Simulation summary

r2SCAN+rVV10 predicts that SbAsS3 (P21/c) has a bulk modulus B_0 of 20 GPa.

r2SCAN+U predicts that Mn7Si2O18 (P42/mnm) has a G of 141 GPa and a Young's modulus of elasticity of 359 GPa.

r2SCAN predicts that Mg2MoO5 (C2/m) has a magnetic moment of 0.0 μ_B/atom.

r2SCAN predicts that MnCo2Al4 (R-3m) has a ρ of 5.03 g cm⁻³, a ΔE vs. competing phases of 21 meV atom⁻¹, an atomization energy per atom of 4.28 eV atom⁻¹ and a N(E_F) of 0.33 per eV per atom.

r2SCAN gives Pb2HfReO6 (C2/m) a G of 73 GPa and a Young's modulus of elasticity of 194 GPa.

HSE06 with spin-orbit coupling predicts that GeSe2S (Pna21) has a computed band gap E_g of 2.5 eV.

r2SCAN+rVV10 gives Bi3GaSe6 (C2/m) a formation enthalpy of -0.5 eV atom⁻¹.

r2SCAN gives CsCl-type RbBr (Pm-3m) (no spin) a formation enthalpy of -2.0 eV atom⁻¹. In experiments on RbBr (Fm-3m), the formation enthalpy is -389 kJ/mol (298 K).